First-principles data

r2SCAN+rVV10 run on InGaZnO4 (amorphous, surface OH: 6.9 nm⁻²), band of the O-H stretch of hydrogen-bonded OH bonded to Ga and In (one mode per cell) at the reacting site after the step O-ZrCl3* + H2O → O-ZrCl2(OH)* + HCl (earlier: ZrCl4 binds at O-H and loses Cl as HCl), 1.2 nm² per periodic cell (remark: one small patch, and a learned potential made the glass; other bonds also changed, which the equation doesn't show; the product may have lower forms) finished: average bond length for the stretching mode = 0.986 angstrom, Cartesian interatomic force constant along the bond = 38.5 eV/Å², H···O hydrogen bond distance = 1.76 angstrom
r2SCAN run on β-Ga2O3 (space group C2/m), Hf on Ga's site next to a vacancy of O, on the Ga site with 6 O neighbours at a mean 2.00 Å and the O site with 3 Ga neighbours at a mean 1.87 Å, net spin 1 μB at charge +2 and 0 μB at charge +1, in a metastable form at charge +2 (remark: one charge is never the lowest (negative U); the pair isn't bound at some charges; such energies were too low in their lab check) finished: vertical emission energy for radiative capture of an electron by the defect in charge state +2 = 1.00 eV
r2SCAN with half a core hole run on amorphous In-Zn oxide (In:Zn = 1:5), O atom (of a hydroxyl; neighbours Zn at 1.95 Å (which has 4 O), Zn at 2.07 Å (4 O), Zn at 2.17 Å (4 O); H at 1.011 Å; 1.01 Å from the defect) at interstitial H (charge +1; as a hydroxyl; nearest metals Zn at 2.3 Å, Zn at 2.4 Å, Zn at 2.8 Å, Zn at 2.8 Å and Zn at 2.8 Å), 1 eV broadening, energy scale calibrated to ZnO's measured peak (remark: such values missed their lab check; a learned potential made the glass) finished: O K-edge onset energy (σ = 0.25 Mb) = 533.32 eV, O K-edge XAS intensity-weighted average energy (IWAE, 528–548 eV) = 540.15 eV, O K-edge NEXAFS peak position (1st of 2) = 535.5 eV, O K-edge XAS peak position (peak 2 of 2) = 540.2 eV
r2SCAN+rVV10 run on substitutional P_Ni at the coincidence boundary between NiAl (110) and two graphene sheets, solute on the most open Ni site, 1.04 nm² per solute atom, 9:20 surface-cell match, 30° rotation, graphene strain 0.8% and -1.2% (remark: not checked against measurements; an idealized interface, with no sites tried inside the graphene) finished: bulk-to-segregation-site energy difference for the solute, substitutional in bulk NiAl as reference (negative = exothermic segregation) = -1.90 eV
RPBE run on Ni_Ti substitutional defect at the (113) twin boundary in C54-type TiSi2, one impurity atom per 0.72 nm², a being the shortest cell edge and c the longest (remark: not checked against measurements; the fracture surfaces are metastable) finished: change in Griffith work of interfacial separation per solute atom (Rice-Wang, negative if embrittling), solute at the energetically preferred site on either fracture surface = -0.54 eV
r2SCAN+rVV10 run on clean InN(11-20), reaction In(CH3)3(g) → In(CH3)2* + CH3* (dissociative adsorption; In(CH3)2 goes to the N atom and CH3 to the In atom) at two bonded surface atoms (bare In and bare N), 1.40 nm² cell finished: product-state bond length of the newly formed In–N bond = 2.12 angstrom, product-state bond length of the newly formed C–In bond = 2.17 angstrom
rev-vdW-DF2 run on reaction CH2C(C)CH* → CH2CC* + CH* on Al-terminated RuAl(100) precovered with 1.9 tmm per nm², 1.07 nm² cell, tmm: trimethylenemethane (remark: not checked against measurements) finished: surface reaction energy ΔE, each adsorbate in its own cell = 0.32 eV
ωB97M-V/SMD//B3LYP-D4 run on aqueous reaction NH2OH + H14Si9 (SMILES [SiH2]1[SiH]2[SiH2][SiH]3[SiH2][SiH]1[SiH2][SiH]3[SiH2]2) → H15NOSi9 (SMILES NO[Si]12[SiH2][SiH]3[SiH2][SiH]([SiH2][SiH]1[SiH2]3)[SiH2]2) + H2, 1 M in pure H2O, no dissociation, no explicit solvent waters (remark: checked against only a few measurements) finished: ΔG_rxn at 25 °C = -30.7 kJ mol⁻¹, ΔE_elec of reaction = -29.7 kJ mol⁻¹
rev-vdW-DF2 run on NH3 on Ru(10-15) with 2.4 Me-amd nm⁻² preadsorbed, 1.69 nm² cell, Me-amd: N,N'-dimethylacetamidinate (remark: this method missed its lab check on clean surfaces; the clean surface's cell may differ in width) finished: coverage-induced change in adsorption energy from the clean surface (positive if weaker) = 0.42 eV
r2SCAN run on amorphous In-Ga oxide (In:Ga = 1:5), O atom (bonded to 3 Ga; 2.88 Å from the defect) (the higher in shift of 2 such) at an O vacancy holding two H (charge 0; as two H on metals; the missing O was bonded to 3 Ga; nearest metals Ga at 1.9 Å, Ga at 1.9 Å, Ga at 2.1 Å, Ga at 3.1 Å and Ga at 3.6 Å) (remark: not checked against measurements; a learned potential made the glass; with the core hole its sign may differ) finished: O 1s binding energy shift without final-state effects, relative to the O average in the defect-free film = 0.59 eV, O 1s BE shift (initial state only, same atom, defective minus pristine) = 0.06 eV
HSE06 run on cubic zinc monoselenide, Nb_Zn defect, each chemical potential set to the energy per atom of the pure element (remark: a hybrid suits this metal reservoir poorly; not checked against measurements) finished: energy of defect formation with the Fermi level at the gap centre = 1.49 eV, ground-state defect charge for E_F − E_V = E_g/2 = 1 e, E_f(q = +3, E_F = E_VBM) = -0.15 eV, E_f(q = +2, E_F = E_VBM) = -0.12 eV, E_f(q = +1, E_F = E_VBM) = 0.28 eV, E_f(q = 0, E_F = E_VBM) = 2.48 eV
HSE06-D3(BJ)//r2SCAN+rVV10 run on crystalline LiF (space group Fm-3m), etch reaction LiF(s) + H2O(g) → Li(OH)(g) + HF(g) (remark: only r2SCAN+rVV10 has a lab check's verdict) finished: ΔE_overall per atom removed = 3.88 eV